Relaxed structures from a DFT study of interstitial O near the interface of amorphous HfO2 on amorphous InGaZn4O7

They can include metastable forms and reference structures, such as a clean host or a free molecule. Learned potentials proposed many of the starting structures, and made any amorphous part.

A periodic cell (Ga11Hf40In11O158Zn44, charge +1, net moment 1 μB), relaxed in r2SCAN:
264
Lattice="11 0 0 0 11 0 0 0 26.5684" pbc="T T T"
O 4.321 8.752 0.3
O 0.165 7.308 0.593
O 3.025 6.56 0.707
O 9.65 9.552 0.822
In 1.404 2.579 0.859
Zn 2.277 8.372 0.921
O 6.735 9.031 0.973
Zn 0.024 10.904 0.954
Zn 7.316 7.148 1.097
O 6.171 5.576 1.29
O 1.755 10.092 1.361
O 5.163 0.157 1.451
Zn 5.788 2.011 1.485
O 1.358 4.554 1.464
In 7.926 10.621 1.545
O 10.758 1.645 1.949
Zn 3.268 0.107 2.013
Zn 4.332 5.743 2.015
Zn 5.133 9.243 2.124
O 7.663 1.616 2.171
Zn 10.202 8.042 2.204
O 2.538 1.829 2.467
O 5.125 3.524 2.541
O 8.86 4.199 2.608
Ga 9.206 2.432 2.715
Zn 6.849 4.454 2.742
O 8.496 7.218 2.706
O 4.973 7.53 3.023
Zn 1.388 5.174 3.242
Zn 0.837 1.679 3.705
O 3.333 5.46 3.742
O 0.086 6.495 3.738
O 7.553 10.253 3.684
In 3.589 3.135 3.819
O 6.055 7.259 3.764
O 10.408 9.222 3.826
O 4.146 10.274 3.763
In 9.06 5.667 4.127
Zn 7.849 8.416 4.192
Zn 5.858 0.118 4.314
O 9.807 1.783 4.414
O 1.57 3.46 4.397
Zn 9.441 10.805 4.473
O 2.266 8.229 4.621
O 7.125 4.713 4.671
Ga 0.408 8.004 4.781
O 4.969 1.916 4.95
O 1.557 0.342 5.011
Ga 3.348 6.736 5.115
Ga 2.864 9.966 5.052
Zn 6.295 3.222 5.479
O 8.19 7.134 5.607
Zn 0.915 4.536 5.917
O 9.965 4.871 5.896
O 4.878 7.197 6.004
Zn 9.49 2.944 6.055
Zn 6.475 6.014 6.084
O 9.032 10.536 6.305
O 6.055 10.753 6.303
O 2.257 5.888 6.446
Ga 1.256 1.27 6.583
O 0.06 7.861 6.58
Zn 4.659 1.134 6.753
O 7.712 2.368 6.75
Zn 5.323 8.929 6.813
O 3.429 9.709 6.805
O 0.367 2.839 6.911
O 5.311 4.385 6.867
Ga 7.654 0.466 7.003
In 9.4 6.551 7.299
Zn 10.249 9.524 7.39
O 2.877 1.239 7.465
Zn 3.74 5.168 7.64
O 0.439 0.084 7.754
Zn 1.654 7.276 7.89
O 7.613 5.47 7.958
In 6.591 3.57 8.407
O 6.338 8.288 8.37
Ga 2.588 10.408 8.421
O 5.276 1.92 8.472
Zn 0.642 3.836 8.675
O 10.854 5.657 8.666
O 7.649 0.216 8.801
O 9.407 8.332 8.757
O 2.585 4.079 8.947
O 3.442 6.792 8.907
O 1.527 8.925 8.914
Zn 3.345 2.288 9.187
Ga 0.273 0.89 9.432
Zn 4.58 8.292 9.459
In 6.72 6.412 9.596
O 4.161 10.183 9.567
Zn 5.704 0.471 9.662
O 10.681 2.559 9.767
In 7.702 9.292 9.811
O 2.051 0.7 9.878
O 5.336 4.839 10
O 10.1 10.856 10.349
Zn 8.231 1.315 10.444
O 7.38 3.099 10.405
Ga 10.311 5.902 10.414
In 10.962 8.928 10.358
In 3.293 5.429 10.522
O 8.457 6.103 10.826
O 6.028 7.94 10.856
O 4.098 2.065 11.021
O 0.541 7.074 11.105
O 6.893 10.939 11.133
Zn 5.591 3.313 11.364
O 8.947 8.845 11.503
In 3.312 10.932 11.512
Zn 8.433 4.257 11.618
Zn 10.786 2.604 11.737
O 10.429 4.527 11.664
O 1.558 9.75 11.943
O 2.266 4.546 12.119
O 3.714 6.838 12.141
Zn 2.08 7.921 12.193
Zn 9.4 10.619 12.23
O 9.093 1.591 12.277
Zn 2.767 2.618 12.396
Zn 8.311 7.351 12.531
Ga 5.169 7.918 12.575
O 4.687 9.7 12.584
O 1.019 1.807 12.961
Zn 0.537 5.451 13.049
Zn 6.345 10.771 12.967
O 5.146 4.003 13.155
O 3.736 0.928 13.436
O 6.561 7.02 13.419
O 8.189 4.109 13.544
Zn 3.481 5.106 13.629
Zn 1.037 10.855 13.688
O 6.553 1.616 13.78
Ga 8.284 2.277 13.848
O 1.387 7.108 13.801
O 9.566 6.654 13.864
O 10.196 9.972 13.869
Zn 6.488 5.077 13.971
Zn 10.749 8.127 14.323
O 7.141 9.59 14.302
O 2.96 3.187 14.405
O 10.928 4.268 14.624
Zn 4.073 10.256 14.598
Hf 4.815 2.232 14.673
O 4.518 8.202 14.743
O 2.185 9.726 14.884
Hf 1.134 2.691 14.968
O 9.326 1.535 15.171
Hf 9.291 5.268 15.345
O 3.112 5.755 15.441
Hf 2.579 7.715 15.434
Hf 8.737 10.337 15.358
Hf 6.503 7.847 15.53
O 0.984 0.86 15.596
O 7.27 5.897 15.606
O 4.762 0.685 16.014
O 5.111 3.766 16.033
O 8.477 8.351 16.102
O 8.211 3.769 16.225
O 0.644 7.977 16.168
O 7.533 0.484 16.529
O 10.235 10.029 16.625
O 1.825 3.319 16.805
Hf 1.308 10.289 16.863
O 5.39 6.578 17.028
O 5.885 9.109 17.02
Hf 3.394 4.621 17.103
O 9.836 6.047 17.128
Hf 8.738 2.074 17.208
O 2.903 8.782 17.203
Hf 6.607 4.729 17.369
Hf 10.08 8.063 17.45
Hf 5.851 0.076 17.652
O 1.946 0.708 18.084
O 10.255 3.537 18.073
Hf 4.473 7.937 18.2
O 10.166 1.058 18.292
O 7.254 2.871 18.324
O 2.974 6.226 18.295
Hf 0.917 2.323 18.506
O 4.893 4.277 18.497
O 7.694 5.81 18.733
O 0.304 9.426 18.658
O 8.739 8.685 18.913
O 7.508 0.301 18.995
O 4.732 9.896 18.967
O 5.092 1.513 19.206
O 2.325 3.812 19.224
Hf 9.565 5.125 19.176
O 0.32 6.891 19.363
Hf 9.377 10.622 19.551
O 5.662 7.456 19.848
Hf 4.193 3.252 20.087
Hf 1.885 5.706 20.055
Hf 7.216 2.005 20.289
Hf 7.674 7.735 20.318
O 8.648 3.663 20.379
Hf 1.067 8.774 20.365
O 0.635 2.028 20.525
O 2.392 10.325 20.545
Hf 4.344 10.998 20.536
O 2.8 7.611 20.56
O 10.959 4.705 20.748
O 8.99 1.138 20.838
O 8.998 6.436 20.932
O 5.91 3.433 21.102
O 10.892 10.365 21.063
O 3.324 1.69 21.187
O 3.605 5.062 21.173
O 8.373 9.533 21.288
O 6.168 0.533 21.414
Hf 10.007 2.76 21.562
Hf 4.691 7.434 21.665
Hf 1.579 0.723 21.816
O 4.692 9.488 21.897
O 10.95 8.037 22.113
O 6.707 8.044 22.202
O 1.435 6.036 22.326
Hf 10.274 5.915 22.422
O 7.878 2.566 22.663
O 5.734 5.926 22.66
Hf 6.54 10.106 22.738
Hf 9.855 9.92 22.833
O 10.851 1.202 22.946
Hf 6.573 4.114 22.937
O 1.811 3.418 23.036
O 1.709 9.774 23.024
Hf 3.052 4.826 23.148
O 10.323 3.975 23.198
O 8.301 5.549 23.424
O 3.567 7.344 23.373
Hf 1.532 7.781 23.507
O 8.262 10.942 23.534
O 4.665 3.544 23.625
O 2.336 1.096 23.772
O 8.8 8.363 23.853
Hf 7.134 7.109 24.097
O 5.704 0.594 24.205
Hf 0.566 2.556 24.457
O 10.996 6.766 24.549
Hf 7.782 1.577 24.629
O 5.878 8.844 24.574
O 10.819 9.69 24.714
Hf 4.025 1.994 24.84
O 7.201 3.641 24.939
Zn 9.156 4.212 24.893
O 2.565 5.777 24.922
Hf 1.828 10.538 24.988
O 9.55 2.167 25.098
O 5.63 6.168 25.275
O 2.198 8.502 25.341
Hf 4.029 7.297 25.484
O 2.405 2.977 25.634
Hf 9.854 8.162 25.671
O 3.647 0.12 25.751
O 10.996 4.177 25.753
O 8.223 7.022 25.933
O 0.78 0.976 26.002
Hf 5.546 10.299 26.01
O 7.309 0.369 26.224
Zn 5.963 4.451 26.249
O 5.139 2.662 26.34
Hf 1.139 5.692 26.377

A periodic cell (Ga11Hf40In11O158Zn44, charge +2), relaxed in r2SCAN:
264
Lattice="11 0 0 0 11 0 0 0 26.5684" pbc="T T T"
O 4.299 8.712 0.35
O 0.127 7.271 0.594
O 2.991 6.543 0.695
In 1.413 2.534 0.834
O 9.639 9.521 0.837
Zn 2.261 8.365 0.923
O 6.708 9.006 1.016
Zn 0.031 10.863 0.96
Zn 7.296 7.142 1.121
O 6.151 5.573 1.31
O 1.31 4.505 1.425
O 5.153 0.109 1.478
Zn 5.815 1.949 1.462
O 1.717 10.04 1.496
In 7.918 10.593 1.557
Zn 3.265 0.065 2.029
O 10.774 1.615 1.96
Zn 4.344 5.812 1.964
O 7.702 1.601 2.148
Zn 10.144 7.989 2.184
Zn 5.123 9.177 2.18
O 2.548 1.808 2.449
O 5.213 3.435 2.556
O 8.874 4.196 2.615
Ga 9.232 2.429 2.694
Zn 6.875 4.417 2.715
O 8.418 7.226 2.774
Zn 1.306 5.114 3.188
O 4.785 7.562 3.248
O 3.293 5.397 3.592
Zn 0.865 1.666 3.695
O 0.073 6.502 3.711
O 7.544 10.277 3.702
In 3.603 3.131 3.751
O 4.146 10.31 3.815
O 10.231 9.171 3.889
In 9.052 5.669 4.134
Zn 5.858 0.129 4.325
O 5.779 7.504 4.257
Zn 8.106 8.519 4.309
O 9.825 1.821 4.426
O 1.583 3.45 4.374
O 2.209 8.269 4.519
Zn 9.422 10.9 4.478
O 7.117 4.776 4.657
Ga 3.273 6.752 4.84
Ga 0.371 8.014 4.763
O 1.526 0.307 5.021
O 4.973 1.973 4.963
Ga 2.856 9.961 5.065
Zn 6.313 3.265 5.451
O 5.034 7.333 5.541
O 8.243 7.15 5.676
Zn 0.967 4.558 5.887
O 10.01 4.895 5.888
Zn 9.527 2.975 6.071
Zn 6.662 5.963 6.222
O 2.368 5.948 6.291
O 8.931 10.459 6.263
O 6.006 10.815 6.335
Ga 1.241 1.255 6.584
O 0.135 7.902 6.585
O 7.724 2.397 6.743
Zn 4.678 1.264 6.752
O 3.359 9.493 6.818
O 0.433 2.874 6.893
O 5.358 4.486 6.865
Ga 7.644 0.492 6.998
Zn 5.305 9.066 6.963
In 9.486 6.567 7.337
O 2.889 1.123 7.435
Zn 10.222 9.555 7.371
Zn 3.715 5.158 7.589
O 0.29 0.172 7.726
Zn 1.873 7.526 7.712
O 7.662 5.478 7.993
In 6.606 3.604 8.433
O 6.263 8.23 8.363
O 5.251 1.989 8.487
Ga 2.663 10.429 8.457
Zn 0.626 3.834 8.672
O 10.787 5.591 8.692
O 3.469 6.817 8.746
O 9.397 8.362 8.741
O 7.623 0.233 8.791
O 2.586 4.098 8.913
O 1.528 9.027 8.913
Zn 3.324 2.309 9.204
Ga 0.269 0.908 9.429
In 6.752 6.445 9.627
O 4.205 10.201 9.587
Zn 5.723 0.529 9.681
Zn 4.537 8.258 9.685
O 10.668 2.574 9.778
In 7.707 9.328 9.837
O 2.063 0.755 9.852
O 5.343 4.896 10.015
In 10.935 8.949 10.324
O 10.079 10.89 10.34
Zn 8.274 1.343 10.447
O 7.383 3.12 10.416
Ga 10.332 5.907 10.436
In 3.28 5.512 10.452
O 8.484 6.098 10.846
O 6.233 8.039 10.895
O 4.096 2.11 11.03
O 0.569 7.107 11.048
O 6.927 -0.001 11.139
Zn 5.587 3.363 11.372
O 9.005 8.865 11.505
In 3.324 10.988 11.532
Zn 8.473 4.262 11.628
O 3.762 7.305 11.561
Zn 10.789 2.615 11.744
O 10.493 4.546 11.691
O 1.543 9.859 11.945
Zn 2.056 8.013 12.126
O 2.414 4.685 12.166
Zn 9.445 10.639 12.243
O 9.112 1.609 12.298
Zn 2.775 2.676 12.407
Zn 8.317 7.377 12.521
Ga 5.197 8 12.581
O 4.745 9.793 12.597
O 1.04 1.86 12.962
Zn 6.41 10.812 12.978
Zn 0.585 5.473 13.067
O 5.16 4.005 13.185
O 3.732 0.971 13.442
O 6.556 7.005 13.386
O 8.218 4.117 13.545
O 1.461 7.138 13.73
Zn 1.055 10.876 13.699
O 6.579 1.63 13.82
Zn 3.504 4.981 13.799
Ga 8.309 2.29 13.873
O 9.585 6.668 13.856
O 10.217 9.979 13.881
Zn 6.518 5.082 13.956
Zn 10.778 8.129 14.298
O 7.169 9.57 14.286
O 2.944 3.165 14.438
O 10.949 4.296 14.628
O 4.521 8.137 14.62
Zn 4.086 10.271 14.574
Hf 4.826 2.216 14.697
O 2.218 9.73 14.884
Hf 1.105 2.682 14.989
O 9.366 1.548 15.185
Hf 9.301 5.278 15.341
Hf 2.591 7.717 15.409
Hf 8.757 10.316 15.368
O 3.077 5.749 15.501
Hf 6.519 7.836 15.511
O 0.992 0.838 15.588
O 7.277 5.895 15.596
O 4.77 0.662 16.009
O 5.078 3.761 16.049
O 0.65 7.94 16.127
O 8.481 8.338 16.108
O 8.213 3.767 16.215
O 7.552 0.468 16.527
O 10.258 10.003 16.626
O 1.804 3.303 16.818
Hf 1.329 10.275 16.866
O 5.391 6.57 17.01
O 5.862 9.099 16.973
O 9.839 6.031 17.133
Hf 8.749 2.075 17.205
Hf 3.372 4.604 17.167
O 2.918 8.755 17.182
Hf 6.602 4.711 17.36
Hf 10.106 8.041 17.453
Hf 5.861 0.057 17.649
O 1.95 0.698 18.082
O 10.245 3.517 18.075
Hf 4.482 7.913 18.192
O 10.162 1.035 18.294
O 7.244 2.842 18.308
O 2.988 6.223 18.345
Hf 0.907 2.304 18.514
O 4.897 4.262 18.515
O 0.337 9.392 18.646
O 7.684 5.779 18.722
O 8.754 8.652 18.916
O 7.495 0.261 19
O 4.742 9.873 18.955
O 5.093 1.493 19.205
O 2.326 3.804 19.217
Hf 9.553 5.109 19.177
O 0.307 6.865 19.363
Hf 9.366 10.599 19.547
O 5.655 7.441 19.855
Hf 4.191 3.232 20.101
Hf 1.867 5.686 20.084
Hf 7.201 1.978 20.279
Hf 7.668 7.727 20.33
O 8.633 3.632 20.373
Hf 1.058 8.754 20.376
O 0.622 2.01 20.526
O 2.382 10.307 20.534
Hf 4.334 10.973 20.525
O 2.768 7.585 20.614
O 8.972 1.109 20.84
O 10.94 4.684 20.753
O 8.971 6.406 20.94
O 5.906 3.404 21.112
O 10.876 10.34 21.057
O 3.315 1.666 21.175
O 3.594 5.032 21.193
O 8.364 9.506 21.285
O 6.153 0.511 21.419
Hf 9.986 2.734 21.562
Hf 4.68 7.403 21.674
Hf 1.569 0.703 21.806
O 4.672 9.466 21.892
O 10.931 8.001 22.116
O 6.687 8.032 22.223
O 1.415 5.992 22.339
Hf 10.249 5.887 22.43
O 7.872 2.539 22.68
O 5.733 5.9 22.672
Hf 9.834 9.893 22.828
Hf 6.498 10.093 22.753
O 10.84 1.164 22.948
Hf 6.56 4.082 22.95
O 1.782 3.368 23.011
O 1.687 9.736 23.004
O 10.301 3.941 23.197
Hf 3.023 4.774 23.159
O 8.287 5.519 23.446
O 3.56 7.331 23.379
Hf 1.523 7.745 23.501
O 8.237 10.906 23.541
O 4.648 3.505 23.627
O 2.346 1.057 23.754
O 8.782 8.329 23.854
Hf 7.112 7.08 24.107
O 5.675 0.551 24.218
Hf 0.544 2.529 24.449
Hf 7.773 1.542 24.639
O 10.981 6.741 24.554
O 5.819 8.791 24.612
O 10.799 9.67 24.712
Hf 4.019 1.948 24.838
Zn 9.133 4.179 24.895
O 2.548 5.763 24.911
O 7.182 3.604 24.957
Hf 1.808 10.508 24.952
O 9.538 2.126 25.11
O 5.605 6.127 25.29
O 2.183 8.488 25.344
Hf 4.022 7.286 25.478
O 2.388 2.951 25.603
O 10.976 4.152 25.728
Hf 9.835 8.139 25.665
O 3.615 0.081 25.774
O 0.779 0.934 26.005
O 8.194 7.018 25.954
Hf 5.515 10.26 26.045
O 7.279 0.332 26.236
O 5.112 2.63 26.348
Zn 5.929 4.419 26.256
Hf 1.111 5.671 26.354

A periodic cell (Ga11Hf40In11O158Zn44, charge +2, net moment 2 μB), relaxed in r2SCAN:
264
Lattice="11 0 0 0 11 0 0 0 26.5684" pbc="T T T"
O 4.262 8.783 0.391
O 0.2 7.335 0.611
O 3.043 6.541 0.686
In 1.256 2.665 0.828
Zn 10.886 10.95 0.848
Zn 2.206 8.337 0.897
O 9.588 9.528 0.864
O 1.666 10.123 1.014
Zn 7.292 7.188 1.127
O 6.643 9.054 1.059
O 6.134 5.609 1.29
Zn 3.189 0.264 1.411
O 5.141 0.22 1.456
Zn 5.786 2.06 1.464
O 1.363 4.609 1.467
In 7.886 10.631 1.594
O 10.677 1.647 1.93
Zn 4.232 5.509 1.911
O 7.604 1.655 2.197
Zn 10.18 7.996 2.209
Zn 5.008 9.331 2.172
O 2.475 1.795 2.356
O 5.02 3.597 2.488
O 8.821 4.219 2.609
Ga 9.161 2.453 2.729
Zn 6.821 4.457 2.718
O 8.457 7.241 2.75
Zn 1.393 5.219 3.247
O 5.657 6.816 3.607
O 5.971 8.004 3.611
Zn 0.834 1.663 3.651
O 3.309 5.568 3.695
O 0.054 6.511 3.728
O 7.639 10.316 3.718
In 3.552 3.016 3.776
O 4.274 10.103 3.82
O 10.3 9.181 3.908
In 9.02 5.671 4.144
Zn 5.906 0.095 4.337
Zn 8.21 8.549 4.323
O 9.831 1.839 4.417
O 1.583 3.455 4.351
Zn 9.492 10.911 4.512
O 2.245 8.242 4.612
O 7.058 4.749 4.652
Ga 0.403 7.987 4.809
O 4.977 1.897 4.916
O 1.6 0.359 4.971
Ga 2.895 9.962 5.029
Ga 3.316 6.738 5.149
Zn 6.273 3.233 5.492
O 8.183 7.139 5.635
Zn 0.914 4.521 5.895
O 9.959 4.876 5.89
O 4.863 7.186 6.015
Zn 9.493 2.96 6.092
Zn 6.473 6.017 6.168
O 9.01 10.472 6.297
O 6.066 10.751 6.318
O 2.24 5.866 6.449
Ga 1.272 1.272 6.561
O 0.056 7.842 6.597
Zn 4.665 1.115 6.749
O 7.713 2.36 6.733
Zn 5.322 8.924 6.815
O 3.442 9.726 6.789
O 0.385 2.848 6.892
O 5.311 4.376 6.883
Ga 7.666 0.454 7.01
In 9.403 6.552 7.323
O 2.883 1.245 7.449
Zn 10.268 9.518 7.416
O 0.409 0.113 7.718
Zn 3.734 5.162 7.651
O 7.612 5.463 7.956
Zn 1.609 7.228 7.952
In 6.585 3.558 8.427
O 6.339 8.268 8.364
Ga 2.602 10.397 8.415
O 5.282 1.904 8.466
Zn 0.663 3.834 8.675
O 10.893 5.673 8.664
O 7.666 0.212 8.804
O 9.408 8.323 8.766
O 3.424 6.784 8.916
O 1.498 8.941 8.882
O 2.598 4.071 8.952
Zn 3.35 2.276 9.184
Ga 0.276 0.892 9.413
Zn 4.584 8.275 9.46
In 6.731 6.403 9.614
O 4.166 10.168 9.561
Zn 5.708 0.462 9.666
O 10.695 2.564 9.758
In 7.705 9.284 9.816
O 2.056 0.687 9.855
O 5.345 4.831 10.001
O 10.109 10.862 10.343
Zn 8.24 1.308 10.446
O 7.387 3.093 10.41
Ga 10.334 5.903 10.419
In 10.974 8.938 10.376
In 3.303 5.419 10.534
O 8.478 6.098 10.82
O 6.037 7.939 10.857
O 4.105 2.052 11.015
O 0.57 7.077 11.088
O 6.897 10.932 11.132
Zn 5.599 3.299 11.375
O 8.961 8.847 11.505
In 3.318 10.927 11.508
Zn 8.452 4.253 11.617
Zn 10.802 2.599 11.732
O 10.448 4.525 11.663
O 1.566 9.745 11.939
O 2.278 4.535 12.128
O 3.727 6.832 12.141
Zn 2.094 7.917 12.194
Zn 9.412 10.622 12.232
O 9.104 1.591 12.272
Zn 2.778 2.607 12.405
Zn 8.324 7.353 12.534
Ga 5.177 7.916 12.582
O 4.692 9.698 12.583
O 1.025 1.803 12.968
Zn 6.353 10.765 12.968
Zn 0.55 5.439 13.061
O 5.154 3.996 13.158
O 3.74 0.929 13.433
O 6.574 7.016 13.415
O 8.201 4.105 13.541
Zn 3.492 5.098 13.637
Zn 1.044 10.856 13.693
O 6.561 1.61 13.776
Ga 8.29 2.273 13.841
O 1.394 7.103 13.798
O 9.578 6.65 13.863
O 10.207 9.97 13.87
Zn 6.5 5.074 13.963
Zn 10.759 8.125 14.321
O 7.147 9.583 14.304
O 2.97 3.182 14.417
O 10.936 4.264 14.633
Zn 4.08 10.253 14.594
Hf 4.824 2.224 14.675
O 4.527 8.194 14.736
O 2.192 9.726 14.885
Hf 1.144 2.688 14.977
O 9.327 1.526 15.165
Hf 9.299 5.269 15.346
O 3.117 5.752 15.445
Hf 2.585 7.712 15.429
Hf 8.743 10.331 15.358
Hf 6.51 7.838 15.528
O 0.988 0.86 15.611
O 7.275 5.89 15.604
O 4.773 0.673 16.011
O 5.114 3.757 16.035
O 8.483 8.344 16.104
O 8.221 3.767 16.223
O 0.651 7.972 16.168
O 7.548 0.47 16.544
O 10.243 10.024 16.625
O 1.832 3.314 16.82
Hf 1.316 10.282 16.866
O 5.393 6.565 17.028
O 5.891 9.098 17.023
Hf 3.402 4.615 17.102
O 9.845 6.042 17.134
Hf 8.755 2.071 17.193
O 2.911 8.768 17.201
Hf 6.61 4.716 17.362
Hf 10.083 8.059 17.446
Hf 5.856 0.063 17.652
O 1.95 0.696 18.101
O 10.258 3.528 18.082
Hf 4.482 7.93 18.195
O 10.164 1.05 18.3
O 7.257 2.84 18.311
O 2.982 6.214 18.309
Hf 0.922 2.312 18.517
O 4.896 4.262 18.5
O 7.694 5.781 18.726
O 0.311 9.417 18.659
O 8.752 8.67 18.926
O 7.493 0.261 19.018
O 4.718 9.892 18.962
O 5.093 1.506 19.214
O 2.323 3.798 19.249
Hf 9.559 5.115 19.172
O 0.325 6.883 19.385
Hf 9.377 10.616 19.553
O 5.681 7.472 19.855
Hf 4.195 3.24 20.088
Hf 1.894 5.699 20.054
Hf 7.211 1.991 20.268
Hf 7.684 7.753 20.342
O 8.633 3.652 20.384
Hf 1.056 8.76 20.367
O 0.63 2.013 20.539
Hf 4.333 10.988 20.534
O 2.795 7.607 20.58
O 2.385 10.306 20.578
O 8.981 1.13 20.841
O 10.946 4.694 20.756
O 8.984 6.425 20.941
O 5.912 3.41 21.111
O 10.885 10.351 21.073
O 3.321 1.676 21.199
O 3.626 5.072 21.173
O 8.383 9.525 21.307
O 6.159 0.531 21.425
Hf 9.996 2.75 21.561
Hf 4.697 7.428 21.657
Hf 1.576 0.71 21.833
O 4.681 9.486 21.905
O 10.944 8.016 22.131
O 6.698 8.067 22.244
O 1.439 6.015 22.329
Hf 10.28 5.905 22.407
O 5.767 5.922 22.648
O 7.896 2.555 22.689
Hf 9.858 9.913 22.849
Hf 6.509 10.127 22.753
Hf 6.586 4.104 22.93
O 10.845 1.199 22.955
O 1.855 3.401 23.04
Hf 3.075 4.834 23.141
O 1.632 9.772 23.072
O 10.344 3.966 23.207
O 3.588 7.338 23.366
O 8.32 5.547 23.453
Hf 1.555 7.762 23.5
O 4.681 3.548 23.63
O 8.25 10.927 23.552
O 2.33 1.064 23.812
O 8.809 8.35 23.873
Hf 7.135 7.099 24.098
O 5.675 0.557 24.236
Hf 0.57 2.564 24.432
Hf 7.788 1.574 24.636
O 0.019 6.773 24.585
O 5.799 8.798 24.655
Hf 3.986 2.028 24.837
O 10.768 9.74 24.794
O 7.2 3.636 24.944
Zn 9.158 4.206 24.892
O 2.583 5.798 24.904
O 9.54 2.175 25.11
Hf 1.768 10.525 25.055
O 5.623 6.155 25.264
O 2.225 8.493 25.32
Hf 4.06 7.338 25.486
O 2.397 3.004 25.644
Hf 9.842 8.162 25.687
O 0.001 4.167 25.787
O 3.619 0.182 25.85
O 0.734 1.046 25.984
O 8.194 7.056 25.97
Hf 5.542 10.311 26.037
O 7.31 0.348 26.246
Zn 5.963 4.466 26.222
O 5.125 2.688 26.333
Hf 1.153 5.714 26.34
